{"compound": "ordered Ga0.125Al0.875N", "space_group": "Cm, No. 8", "system": "Li_Ga center, chemically ordered alloy", "method": "DFT-HSE06", "remark": "a further charge may be stable", "lowest stable charge state q [e]": -2}
{"compound": "tantalum heminitride", "space_group": "P-31m, No. 162", "system": "Na diffusion via vacancies, substituting for Ta, as a complex with a vacant Ta site", "method": "RPBE on r2SCAN geometries", "remark": "not checked against measurements; activation energies built on it missed their lab check", "barrier to migration parallel to the (001) plane [eV]": 3.91, "upper bound on the migration barrier for three-dimensional diffusion [eV]": 4.37, "highest transition-state energy among the impurity hops, referenced to the ground-state impurity–vacancy complex [eV]": 1.53}